{"compound": "tetragonal NdCuIn3", "space_group": "I4mm, no. 107", "method": "PBEsol+SOC", "magnetic moment [Bohr magnetons per atom]": 0.69}
{"compound": "monoclinic CoSi2", "space_group": "C2/m, no. 12", "system": "at the lattice parameters of CoGe2", "method": "PBEsol", "density of states within about 0.2 eV of the Fermi energy [states/eV per atom]": 0.460, "modulus of rigidity (Hill average) [GPa]": 52.84, "E_Hill [GPa]": 132.1, "isotropic Poisson ratio (VRH)": 0.250, "speed of sound (longitudinal, polycrystalline) [km/s]": 5.917, "polycrystalline transverse sound velocity [km/s]": 3.417, "expt.": "unstrained CoSi2 (Fm-3m): Young's modulus 160 GPa"}
{"compound": "rhombohedral Bi3Se4", "space_group": "R-3m, no. 166", "method": "SOGGA", "density of states within about 0.2 eV of the Fermi energy [states/eV per atom]": 0.379}
{"compound": "BaLi2Si", "space_group": "P63/mmc", "method": "PBEsol", "ΔH_f [eV per atom]": -0.24}